compound, symmetry, system, functional, surface energy per unit area [J/m^2]
Zr4SiC2P, P-6m2, "(11-20) surface, 8.4 Å film", DFT (PBEsol), 2.14